Calculations on Cu2BeAl [Fm-3m] with r2SCAN, for the best-conducting or the mean polarisation yield an E_pl of the lowest plasmon mode (best-conducting or average polarization) of 1.86 eV. With r2SCAN, for the best-conducting or the mean polarisation, we obtain for hexagonal Pd2Ge [P-62m] an E_pl of the lowest plasmon mode (best-conducting or average polarization) of 15.94 eV. With r2SCAN, for the best-conducting or the mean polarisation, we obtain for tetragonal MgAlGe (magnesium aluminum germanide) [P4/nmm] an E_pl of the lowest plasmon mode (best-conducting or average polarization) of 15.07 eV. Calculations on A15 Ti3Hg [Pm-3n] with r2SCAN, for the best-conducting or the mean polarisation yield an E_pl of the lowest plasmon mode (best-conducting or average polarization) of 6.57 eV. With r2SCAN, for the best-conducting or the mean polarisation, we obtain for cubic intermetallic Y2PdIn [Fm-3m] an E_pl of the lowest plasmon mode (best-conducting or average polarization) of 11.91 eV. With r2SCAN, for the best-conducting or the mean polarisation, we obtain for BaRu2Sb2 [I4/mmm] (remark: above a zero of ε1 at 0.91 eV that is too damped to count) an E_pl of the lowest plasmon mode (best-conducting or average polarization) of 9.66 eV. Calculations on BaZnGeF [P4/nmm] with r2SCAN+rVV10, for the best-conducting or the mean polarisation yield an E_pl of the lowest plasmon mode (best-conducting or average polarization) of 1.43 eV. With r2SCAN, for the best-conducting or the mean polarisation, we obtain for monoclinic AsCuTe [P2_1/m] an E_pl of the lowest plasmon mode (best-conducting or average polarization) of 16.79 eV. With PBEsol, for the best-conducting or the mean polarisation, we obtain for CaPdGe3 [I4mm] (wavelength: 633, thickness: 10) an E_pl of the lowest plasmon mode (best-conducting or average polarization) of 15.06 eV. With r2SCAN, for the best-conducting or the mean polarisation, we obtain for cubic BaNbO3 an E_pl of the lowest plasmon mode (best-conducting or average polarization) of 2.12 eV. With r2SCAN, for the best-conducting or the mean polarisation, we obtain for tetragonal intermetallic Pd3ZnIn2 [P4/mmm] (remark: above a zero of ε1 at 2.39 eV that is too damped to count) an E_pl of the lowest plasmon mode (best-conducting or average polarization) of 12.05 eV. With r2SCAN+rVV10, for the best-conducting or the mean polarisation, we obtain for tetragonal SbSiZr [P4/nmm] an E_pl of the lowest plasmon mode (best-conducting or average polarization) of 17.72 eV. With r2SCAN+rVV10, for the best-conducting or the mean polarisation, we obtain for hexagonal TaHg2In3Se2 (tantalum mercury indium selenide) [P-6m2] (remark: above a zero of ε1 at 4.40 eV that is too damped to count) an E_pl of the lowest plasmon mode (best-conducting or average polarization) of 13.51 eV. With r2SCAN, for the best-conducting or the mean polarisation, we obtain for PdBr2F [Immm] an E_pl of the lowest plasmon mode (best-conducting or average polarization) of 3.35 eV. Calculations on tetragonal ThPtP (thorium platinum phosphide) [I4_1md] (wavelength: 633, thickness: 10) with PBEsol, for the best-conducting or the mean polarisation (remark: above a zero of ε1 at 0.51 eV that is too damped to count) yield an E_pl of the lowest plasmon mode (best-conducting or average polarization) of 15.41 eV. With PBE, for the best-conducting or the mean polarisation, we obtain for rhombohedral BCLi2 [R3m] (wavelength: 633, thickness: 10) an E_pl of the lowest plasmon mode (best-conducting or average polarization) of 2.42 eV and an interband onset energy (interband ε₂ = 1, best-conducting or average polarisation) of 2.76 eV. Calculations on NbTeSe [P3m1] with r2SCAN, for the best-conducting or the mean polarisation (remark: above a zero of ε1 at 0.70 eV that is too damped to count) yield an E_pl of the lowest plasmon mode (best-conducting or average polarization) of 19.19 eV. Calculations on cubic LiAgSb (lithium silver antimonide) [F-43m] with r2SCAN, for the best-conducting or the mean polarisation yield an E_pl of the lowest plasmon mode (best-conducting or average polarization) of 2.50 eV. With PBEsol, for the best-conducting or the mean polarisation, we obtain for cubic intermetallic CaTl2Bi [Fm-3m] (wavelength: 300, thickness: 10) (remark: above a zero of ε1 at 0.93 eV that is too damped to count) an E_pl of the lowest plasmon mode (best-conducting or average polarization) of 10.55 eV.